First-principles data

NbSiC<sub>2</sub> [#156], N<sub>C</sub> (next to 3 Nb and 1 Si), 25% N-doped by optB88-vdW → DOS within ~0.4 eV of E<sub>F</sub> 0.407 states/eV per atom
MnP-type NiSi by DFT (PBEsol) → DOS within ~0.4 eV of E<sub>F</sub> 0.286 states/eV per atom
TaMoS4 [P-6m2], In substituting for Mo, 1 in 4 by PBE+D3(BJ) → DOS within ~0.4 eV of E<sub>F</sub> 0.588 states/eV per atom
Fe-Pt-Pd compound Fe<sub>4</sub>Pt<sub>3</sub>Pd [#65], Ni<sub>Pt</sub> (next to 8 Fe, 2 Pd and 2 Pt), 16.7% Ni-doped by PW91 → DOS within ~0.4 eV of E<sub>F</sub> 0.760 states/eV per atom, spin polarization around the Fermi energy -46.17 %, net spin magnetisation per cell 26.29 Bohr magnetons, largest atomic spin magnetic moment 2.936 Bohr magnetons
Ta-Nb-Co-Ga compound TaNbCo<sub>3</sub>Ga [#187] by DFT (PBE) → DOS within ~0.4 eV of E<sub>F</sub> 1.293 states/eV per atom
TiTaGe<sub>2</sub>Si<sub>2</sub> [#5] by optB88-vdW → DOS within ~0.4 eV of E<sub>F</sub> 0.333 states/eV per atom
bcc Nb, V<sub>Nb</sub><sup>0</sup>, supercell of 32 atoms by DFT (PBEsol) (remark: doubtful) → DOS within ~0.4 eV of E<sub>F</sub> 1.250 states/eV per atom
tetragonal WSi2 [I4/mmm], Sn substituting for Si, under +2% of biaxial strain in the (001) plane, 25% Sn by DFT (PBE) → DOS within ~0.4 eV of E<sub>F</sub> 0.196 states/eV per atom
TiSi2-type TiGe<sub>2</sub>, V<sub>Ti</sub><sup>0</sup>, supercell of 36 atoms by r²SCAN+D3(BJ)-ATM → DOS within ~0.4 eV of E<sub>F</sub> 0.423 states/eV per atom
In2PSb [R3m], Sn substituting for In (next to 1 P and 3 Sb), 7.14% Sn by DFT (PBE) → DOS within ~0.4 eV of E<sub>F</sub> 0.113 states/eV per atom
Nb-W-Mo compound NbW<sub>2</sub>Mo [#10], with +1% equibiaxial strain parallel to (001) in the ordered crystal's frame by DFT (PBEsol) → DOS within ~0.4 eV of E<sub>F</sub> 0.452 states/eV per atom
TiWC2 [R-3m] by DFT-LDA → DOS within ~0.4 eV of E<sub>F</sub> 0.326 states/eV per atom
ordered Sn<sub>0.75</sub>Ge<sub>0.25</sub> [#115] by DFT (PBE) → DOS within ~0.4 eV of E<sub>F</sub> 0.125 states/eV per atom, mixing enthalpy (reference states: Ge and Sn, both in space group Fd-3m) 34.07 meV/atom
Ga<sub>2</sub>NAs [#160], Te<sub>As</sub>, 14.3% Te-doped by DFT (PBEsol) → DOS within ~0.4 eV of E<sub>F</sub> 0.151 states/eV per atom
titanium vanadium silicide (TiVSi<sub>4</sub>) [#11] by WC → DOS within ~0.4 eV of E<sub>F</sub> 0.503 states/eV per atom
barium zirconium niobium oxide (Ba<sub>2</sub>ZrNbO<sub>6</sub>) [#225], Fe<sub>Nb</sub>, 1 out of 4 by PW91 (remark: doubtful) → DOS within ~0.4 eV of E<sub>F</sub> 0.156 states/eV per atom
ordered W<sub>0.75</sub>Mo<sub>0.25</sub>Si<sub>2</sub> [#47] by DFT (PBEsol) → DOS within ~0.4 eV of E<sub>F</sub> 0.133 states/eV per atom
fcc Cu, N<sub>i</sub><sup>0</sup>, supercell of 27 atoms by RPBE → DOS within ~0.4 eV of E<sub>F</sub> 0.296 states/eV per atom
hafnium tungsten titanium oxide (HfWTi<sub>2</sub>O<sub>8</sub>) [#35], Hf<sub>Ti</sub><sup>0</sup> (site 1 of 2), supercell of 24 atoms by PBE+U → DOS within ~0.4 eV of E<sub>F</sub> 0.294 states/eV per atom, spin polarization around the Fermi energy 46.19 %, net spin magnetisation per cell 2.01 Bohr magnetons, largest atomic spin magnetic moment 0.728 Bohr magnetons
calcium titanium sulfide (CaTi<sub>2</sub>S<sub>4</sub>) [#10], Pb<sub>Ti</sub> (site 2 of 2), 12.5% Pb-doped by vdW-DF2 → DOS within ~0.4 eV of E<sub>F</sub> 0.648 states/eV per atom
lithium cobalt arsenide (LiCoAs) [#129], V<sub>Li</sub><sup>0</sup>, supercell of 24 atoms by r2SCAN meta-GGA → DOS within ~0.4 eV of E<sub>F</sub> 0.619 states/eV per atom
hcp Al, Al<sub>i</sub><sup>0</sup>, supercell of 72 atoms by PW91 → DOS within ~0.4 eV of E<sub>F</sub> 0.461 states/eV per atom
Sn<sub>2</sub>GePb [#5] by r2SCAN meta-GGA → DOS within ~0.4 eV of E<sub>F</sub> 0.153 states/eV per atom
silver selenide (AgSe) [#216] by DFT (PBE) → DOS within ~0.4 eV of E<sub>F</sub> 0.859 states/eV per atom
NbWS<sub>3</sub>Se [#156], Br<sub>S</sub> (site 2 of 3), 1 out of 12 by r²SCAN+D3(BJ)+SOC → DOS within ~0.4 eV of E<sub>F</sub> 0.306 states/eV per atom
ordered Al<sub>0.25</sub>Ga<sub>0.75</sub>As [#221] by DFT (PBEsol) → DOS within ~0.4 eV of E<sub>F</sub> 0.480 states/eV per atom
SnGe [P-3m1], neutral B interstitial, 36-atom cell by r2SCAN meta-GGA → DOS within ~0.4 eV of E<sub>F</sub> 0.423 states/eV per atom
Fe-Co-Pd-Ni compound FeCoPdNi [#47] by MS2 → DOS within ~0.4 eV of E<sub>F</sub> 0.429 states/eV per atom, spin polarization around the Fermi energy -32.95 %, largest atomic spin magnetic moment 3.034 Bohr magnetons
In<sub>3</sub>P<sub>2</sub>As [#139], Si<sub>In</sub> (next to 1 As and 5 P), 1 out of 15 by r2SCAN meta-GGA → DOS within ~0.4 eV of E<sub>F</sub> 0.387 states/eV per atom
titanium tungsten nitride (TiWN<sub>2</sub>) [#187] by DFT (PBEsol) → DOS within ~0.4 eV of E<sub>F</sub> 0.239 states/eV per atom
delta′-NbN [P63/mmc], P substituting for N, 25% P by revPBE → DOS within ~0.4 eV of E<sub>F</sub> 0.396 states/eV per atom
CoFe [Pm-3m], neutral Fe-on-Co antisite, 32-atom cell by DFT (PBE) → DOS within ~0.4 eV of E<sub>F</sub> 0.667 states/eV per atom, spin polarization around the Fermi energy -48.53 %, net spin magnetisation per cell 71.6 Bohr magnetons, largest atomic spin magnetic moment 2.752 Bohr magnetons